Computed values

K₂AuTlO (potassium gold thallium oxide) in P2₁/m by r2SCAN+rVV10 → computed minimum direct band gap 0.84 eV, computed SOC-corrected band gap 0.27 eV
Sr2CdBiSb in Cmc21 by r2SCAN+rVV10 → computed minimum direct band gap 0.56 eV, computed SOC-corrected band gap 0.21 eV
La₂OSeCl₂ in Pmc2₁ by HSE → computed minimum direct band gap 2.85 eV, computed SOC-corrected band gap 2.83 eV
SrRhOsO6 in P312 by HSE → computed minimum direct band gap 1.21 eV